Task: estimate the PBEsol (partly with r2SCAN force constants) + T-matrix and Boltzmann transport result for a vacancy on O's site in ZnInGaO4 (R3m) (ordered model, (3 Ga + 1 Zn)-coordinated O site, charge +2, no free-carrier scattering, 1e20 defects/cm³) (remark: the same calculation in r2SCAN missed its lab check on dopants that give free carriers; the defect's scattering is probably a little low; the change in the bonds probably reaches beyond the atoms calculated; the real, disordered material conducts heat much less well; a lower structure may have been missed; this charge state may not be the stable one).
Answer: κ_lat perpendicular to c at room temperature 19.8 W/(m K) and κ_ph(300 K) along c 16.4 W/(m K)

Q: What does HSE06 (partly with r2SCAN force constants) + T-matrix and Boltzmann transport give for Wᵢ in 4H-SiC (4H polytype, neutral charge state, defect concentration 1 × 10²⁰ cm⁻³) (remark: the same calculation in r2SCAN missed its lab check; from a small supercell, whose images affect the defect strongly)?
A: The κ_lat perpendicular to c at room temperature is 106 W/(m K) and the κ_ph(300 K) along c is 102 W/(m K).